Formula & Space group & Method & Result \\
\hline
LaScZn$_{10}$ & Pmmm & r2SCAN meta-GGA & average Bader charge of La 1.39 e; average Bader charge of Sc 1.53 e; average Bader charge of Zn -0.29 e \\
FeGe2F6 & C2/c & r2SCAN+U+rVV10 & V$_{zz}$(Fe) 18.4 ×10²¹ V/m²; quadrupole asymmetry parameter for iron 0.63; V$_{zz}$(Ge) -12.2 ×10²¹ V/m²; quadrupole asymmetry parameter for germanium 0.50; size of the Ge NMR quadrupolar coupling C$_{Q}$ 57.8 MHz; highest NQR transition frequency for Ge 9.44 MHz \\
Ba$_{3}$Zn$_{2}$In$_{2}$Sn$_{4}$ & P-3m1 & r2SCAN meta-GGA & real part of the relative permittivity at 633 nm 6.8; imaginary part of the dielectric constant at a wavelength of 633 nm 19 \\
Ba$_{2}$PdPt$_{4}$As$_{3}$ & P-4m2 & r2SCAN meta-GGA & d$_{NN}$(Pt–As) 2.49 angstrom; d$_{NN}$(Pd–Pt) 2.63 angstrom; d$_{NN}$(Ba–Pd) 3.34 angstrom \\